Simulation summary

## RbLi6TaO6 (#166)
r2SCAN meta-GGA results
cell volume per atom: 10 Å^3/atom

## TlPd2Se3 (P-3m1)
HSE06 hybrid DFT results
calculated electronic band gap: 0.1 eV

## chalcopyrite BeSnAs2 (#122)
r2SCAN meta-GGA results
density: 5.18 g/cc
ΔE vs. competing phases: -73 meV/atom
E_coh per atom: 3.45 eV per atom

## HfPdGa2 (#62), (110) facet
r2SCAN meta-GGA results
E_vac − E_F: 4.3 eV

## Zn2Sn2As3P (#5)
r2SCAN+rVV10 results
modulus of elasticity in shear: 37 GPa
Young modulus: 95 GPa

## K3Ta3O6(BO3)2 (#189), (0001) facet
r2SCAN meta-GGA results
surface energy σ: 0.8 J/m²

## α-Y2Si2O7 (#2), vanadium on the Y site
the study of a defect (r2SCAN, against HSE06's band edges) results
defect formation enthalpy at mid-gap E_F under the growth conditions most favourable to the defect: 0.73 eV

## TlNdSe2 (#166)
HSE06 hybrid DFT results
remark: 4f levels left out
calculated min. direct gap: 2.51 eV
calculated band gap including spin-orbit coupling: 1.76 eV

## Mg2SnGeP4 (#82), (100) facet
r2SCAN meta-GGA results
surface energy σ: 0.9 J/m²

## Ca2Ni3Si5 (#72)
r2SCAN meta-GGA results
density: 4.35 g/cc
ΔE vs. competing phases: -1 meV/atom
E_coh per atom: 4.74 eV per atom
density of states at the Fermi level: 0.33 per eV per atom

## PdCu3Au4 (P4/mmm)
r2SCAN meta-GGA results
cell volume per atom: 15 Å^3/atom

## GaAl7N8 (#8), Zn on the Al site
the study of a defect (r2SCAN, against HSE06's band edges, with one trapped carrier's self-interaction removed) results
defect formation enthalpy at mid-gap E_F under the growth conditions most favourable to the defect: 1.22 eV

## SrO2 (Immm)
the study of doping limits (r2SCAN, against HSE06's band edges) results
p-type pinning energy relative to the VBM: -0.36 eV

## Mg7Pd2Ga2 (#12), (11-1) facet
r2SCAN meta-GGA results
surface energy σ: 0.9 J/m²

## V2GaN MAX phase, (10-10) facet
r2SCAN meta-GGA results
remark: on (10−10), next to V
DFT-r2SCAN reaction barrier for H2 dissociation from the adsorbed molecular precursor: 0.40 eV
DFT-r2SCAN reaction barrier for H2 dissociation starting from the free molecule and clean surface: 0.084 eV
H2 dissociation TS energy (r2SCAN): 0.08 eV

## Pr3Cu4Sn4 (#71)
r2SCAN meta-GGA results
density: 7.83 g/cc
ΔE vs. competing phases: -16 meV/atom
density of states at the Fermi level: 0.21 per eV per atom

## Li2MoO4 (#148), interstitial H atom
the study of a defect (r2SCAN, against HSE06's band edges) results
defect formation enthalpy at mid-gap E_F under the growth conditions most favourable to the defect: 0.69 eV

## Mg2VO3 (P-3m1), (10-12) surface
the study of adsorption in HSE06 (starting from r2SCAN's structures) results
E_ads of OH (HSE06): -0.99 eV

## PtS2 (#164), interstitial Zn atom
r2SCAN+rVV10, against HSE06's band edges results
remark: relaxed again to a c axis 8% longer than its try's
donor ionization energy ΔE_D from the conduction band edge: 0.14 eV
depth of the deepest CTL from the closest band edge: 0.14 eV

## MgHgCd2S4 (#121), (110) facet
r2SCAN+rVV10 results
surface energy σ: 0.6 J/m²

## Mn2Fe7 (#164)
r2SCAN meta-GGA results
cell volume per atom: 13 Å^3/atom

## Ca3MgPt8 (#166)
r2SCAN meta-GGA results
E_form: -0.8 eV per atom

## TlAg2GaTe4 (#82), (100) facet
the study of adsorption in HSE06+D4 (starting from r2SCAN's structures) results
remark: at this coverage
hydrogen adsorption energy E_ads at the HSE06-D4 level: 0.45 eV

## Ni8Si2P (C2/m)
r2SCAN meta-GGA results
modulus of elasticity in shear: 56 GPa
Young modulus: 153 GPa